* Σ3 (11-1)/(-1-15)[1-10] asymmetric tilt boundary in a diamond-cubic Ge bicrystal: r²SCAN (remark: not checked against measurements; may depend on the cell's size) grain boundary energy 0.624 J/m², BFV (boundary free volume per unit area) 0.18 Å
* amorphous Si₃N₄ with surface densities of 4.3 NH₂ and 4.3 NH per nm², reaction N-H* + Ru(tmm)(CO)3 → N-Ru(CO)3(tmm·H)* (Ru(tmm)(CO)3 = tricarbonyl(trimethylenemethane)ruthenium) at a full inhibitor layer of 2,2,6,6-tetramethyl-3,5-heptanedione (enol) (bound by Hthd + NH2* → C11H19O2* + NH3; 1.7 per nm²), less one molecule per cell,, in-plane cell area 1.16 nm², pressure of the gas 10 Pa: transition-state theory on ωB97M-V//r2SCAN+rVV10 (remark: not checked against measurements; from a constrained structure, not a true saddle; its edge-sharing tetrahedra may be unusually reactive; one patch of a glass that a learned potential made; the product can fall back, so it assumes a further step that takes 1 s; the reference layer relaxed to a lower form; the slab has a lower form; the true top may be higher; with estimated vibrations) log10(r_net / s⁻¹) per site at 150 °C, competing reactions neglected -10.4, log10(r_net / s⁻¹) per site at 250 °C, competing reactions neglected -11.0, log10(r_net / s⁻¹) per site at 350 °C, competing reactions neglected -11.4
* the reaction H2* → 2 H* on Si-terminated CoSi2(111) precovered with 13.5 Si per nm², 1.12 nm² cell: harmonic transition-state theory on rev-vdW-DF2 (remark: this method missed its lab check on clean surfaces' barriers; the saddle has no imaginary mode on a rigid slab) 200 °C forward rate constant, log10(k/s⁻¹) 3.7, 300 °C forward rate constant, log10(k/s⁻¹) 4.8, 400 °C forward rate constant, log10(k/s⁻¹) 5.5, log10 of the reverse rate constant in s⁻¹ at 300 °C, per site at unit coverages 1.6, log10 of the reaction probability per gas-surface collision at 300 °C -7.0
* aluminium nitride (F-43m, No. 216), Tl_Al at the (111) intrinsic stacking fault, q = 0: r2SCAN (VASP) relaxation volume at a bulk-like site far from the fault plane 11.1 Å³